DFT results

Crystal; System; Method; Remark; ω_max of the defect (harmonic, host fixed) [cm^-1]; Bader effective charge of that N [e]
O-site N dopant in low-density a-InGaZnO4 (4.75 g/cc); net defect charge -1, nitrogen as nitride, bound to zinc at 2.09 Å and to three indium atoms at 2.17, 2.18 and 2.29 Å; DFT-r2SCAN; a learned potential made the glass; 543; -1.47